[harmonic transition-state theory on optB88-vdW//rev-vdW-DF2] CHCCO* fragmentation step giving CHC* + CO* on an Rh(100) slab (remark: the same calculation in rev-vdW-DF2 missed its lab check on barriers): base-10 logarithm of the forward reaction rate constant in s⁻¹ at 200 °C = 9.0, base-10 logarithm of the forward reaction rate constant in s⁻¹ at 300 °C = 9.8, base-10 logarithm of the forward reaction rate constant in s⁻¹ at 400 °C = 10.4, common logarithm of the rate constant of the back reaction in s⁻¹ per site, at 300 °C and unit coverages = 0.5
[harmonic transition-state theory on optB88-vdW//rev-vdW-DF2] reaction HCOOH* → HCO* + OH* on Ru(0001) precovered with 3.1 Me-amd per nm², 1.59 nm² cell, Me-amd: N,N'-dimethylacetamidinate (remark: the same calculation in rev-vdW-DF2 missed its lab check on clean surfaces' barriers): base-10 logarithm of the forward reaction rate constant in s⁻¹ at 200 °C = 6.0, base-10 logarithm of the forward reaction rate constant in s⁻¹ at 300 °C = 6.9, base-10 logarithm of the forward reaction rate constant in s⁻¹ at 400 °C = 7.6
[harmonic transition-state theory on r²SCAN+rVV10//rev-vdW-DF2] surface reaction Ir(CH2CHCH2)(CO)3_ads → Ir(CH2CHCH)(CO)3_ads + H_ads on single-crystal Ir(100) (remark: the same calculation in rev-vdW-DF2 missed its lab check on barriers; it probably has a faster way to split): base-10 logarithm of the forward reaction rate constant in s⁻¹ at 200 °C = 10.2, base-10 logarithm of the forward reaction rate constant in s⁻¹ at 300 °C = 10.7, base-10 logarithm of the forward reaction rate constant in s⁻¹ at 400 °C = 11.0, common logarithm of the rate constant of the back reaction in s⁻¹ per site, at 300 °C and unit coverages = 4.1, log10 of the reactive sticking probability at 300 °C = 0.0